Formula  Symmetry  Functional  Remark  Result
Ti2NbZn6  P6/mmm  r2SCAN meta-GGA  -  single-crystal elastic constant C11 250 GPa; single-crystal elastic constant C12 71.2 GPa; single-crystal elastic constant C13 71.4 GPa; single-crystal elastic constant C33 205 GPa; single-crystal elastic constant C44 87.2 GPa
triclinic C20H24N4O6  #2  r2SCAN with spin–orbit coupling  -  r2SCAN-calculated gap including spin-orbit effects 3.41 eV
Nd(OH)Se  P21/m  r2SCAN meta-GGA  4f levels left out  energy above the convex hull 0.0 meV/atom; volumetric mass density 5.35 g/cc
monoclinic Cs2TlPu3O12  #12  r2SCAN+U  -  average Bader volume per Cs atom 38.2 Å^3; average Bader volume per Tl atom 17.5 Å^3; average Bader volume per Pu atom 14.0 Å^3; average Bader volume per O atom 15.8 Å^3
Ca2Pd2Zn15  R-3m  r2SCAN meta-GGA  -  minimum Zn–Zn interatomic distance 2.53 Å; Pd–Zn nearest-neighbor distance 2.70 Å; Ca–Pd nearest-neighbor distance 2.98 Å
tetragonal Zr3TiCu2  #99  r2SCAN meta-GGA  -  Ti-site V_zz 1.23 ×10²¹ V/m²; Ti quadrupolar asymmetry parameter η_Q 0.00; Ti NQCC (absolute value) 7.36 MHz; Ti NQR frequency ν_NQR (highest line) 1.58 MHz
tetragonal Ba3Sr5Ti8O24  #123  r2SCAN meta-GGA  -  Ti-site V_zz -0.23 ×10²¹ V/m²; Ti quadrupolar asymmetry parameter η_Q 0.08; Ti NQCC (absolute value) 1.36 MHz; Ti NQR frequency ν_NQR (highest line) 0.292 MHz
tetragonal Mg4In  #87  r2SCAN meta-GGA  -  E_f -0.1 eV/atom
orthorhombic Pu2O(AsO4)2  #20  r2SCAN+U  -  energy above the convex hull 0.0 meV/atom; volumetric mass density 6.08 g/cc
monoclinic C8H20N10Ni  #14  r2SCAN+rVV10  -  average Bader volume per Ni atom 13.4 Å^3; average Bader volume per C atom 6.8 Å^3; average Bader volume per N atom 14.1 Å^3; average Bader volume per H atom 5.0 Å^3
monoclinic PdAu2  #12  r2SCAN meta-GGA  -  Pd 4d projected DOS at the Fermi level (states/eV per Pd atom) 0.30; Au 5d projected DOS at the Fermi level (states/eV per Au atom) 0.11
RbSH·H2O  Cmc21  r2SCAN+rVV10  -  electron density-of-states effective mass 0.41 m_0; conduction-band effective DOS at 300 K 6.6e+18 cm^-3; ΔE to next CB 1.38 eV; hole mass 3.8 m_0; valence-band density-of-states effective mass 4.1 m_0; effective density of states in the valence band at 300 K 2e+20 cm^-3
MgSc2Nb3N6  C2/m  r2SCAN meta-GGA  -  Nb–N nearest-neighbor distance 2.09 Å; Sc–N nearest-neighbor distance 2.17 Å; Mg–N nearest-neighbor distance 2.18 Å
monoclinic Rb3Sc2PaS6  #12  r2SCAN+rVV10  -  Sc 3d projected DOS at the Fermi level (states/eV per Sc atom) 1.25; Pa 6d projected DOS at the Fermi level (states/eV per Pa atom) 0.58; Pa 5f projected DOS at the Fermi level (states/eV per Pa atom) 1.49; S 3p projected DOS at the Fermi level (states/eV per S atom) 0.048
rhombohedral Rb3Ce3CdS8  #166  r2SCAN+rVV10  -  Ce–S nearest-neighbor distance 2.76 Å; Cd–S nearest-neighbor distance 2.79 Å; Rb–S nearest-neighbor distance 3.31 Å
C28H20N2O4  P-1  r2SCAN+rVV10  -  E_f -0.1 eV/atom